Calculated properties

compound, system, method, remark, vertical level above valence band of Al0.25Ga0.75N (charge -1 to -2) [eV], relaxation energy after the vertical transition (charge -1 to -2) [eV], vertical level above valence band of Al0.25Ga0.75N (charge -2 to -1) [eV], relaxation energy after the vertical transition (charge -2 to -1) [eV], mass-weighted displacement ΔQ between the charge states (-1/-2) [amu^½ Å]
Ga vacancy near the interface of SiO2 on polar Al0.25Ga0.75N, "depth 1.2 Å in Al0.25Ga0.75N, interface 2 = N-polar (000-1) Al0.25Ga0.75N meeting SiO2, 4 N nearest neighbours", HSE06, one site in one model; a metastable level; the defect moves or rebonds away from this site; this method missed its lab check, 2.78, 0.90, 1.04, 0.84, 2.5